Calculated properties

- CH3CH2CH2CH3 adsorbed on Ir(100): rev-vdW-DF2 d(C–C) in the adsorbate 1.52 Å, r(C–H) within the adsorbate 1.15 Å
- Ru(Me-amd)2(CO)2 adsorbed on Ru(0001) precovered with 4.4 C2H5 per nm², 1.59 nm² cell, Me-amd: N,N'-dimethylacetamidinate: rev-vdW-DF2 (remark: the layer rearranges into a higher form than its reference, and a lower one may exist; the search may have missed a lower arrangement of the layer) d(C–C) in the adsorbate 1.50 Å, longest ruthenium-carbon bond length in the adsorbate 2.04 Å, r(C–O) within the adsorbate 1.27 Å